Calculated properties

[r2SCAN meta-GGA] PbBiPuO6 (P-31c, trigonal): calculated least direct gap = 1.65 eV, calculated band gap with spin-orbit coupling = 1.28 eV
[r2SCAN meta-GGA] La2Pd4AgZn3 (P-4m2, tetragonal): states at the Fermi level per eV per atom of its element (La 5d) = 0.91, states at the Fermi level per eV per atom of its element (La 4f) = 0.091, states at the Fermi level per eV per atom of its element (Pd 4d) = 0.15, states at the Fermi level per eV per atom of its element (Ag 4d) = 0.045, states at the Fermi level per eV per atom of its element (Zn 3d) = 0.009
[r2SCAN meta-GGA] NbPt5 (Cmmm, orthorhombic): mean Bader charge (Nb) = 1.77 e, mean Bader charge (Pt) = -0.35 e
[r2SCAN+rVV10] Cs2KAu3Bi2 (R-3m, rhombohedral): electron mass (in the ab plane) = 0.33 m_e, electron mass (along c) = 1.9 m_e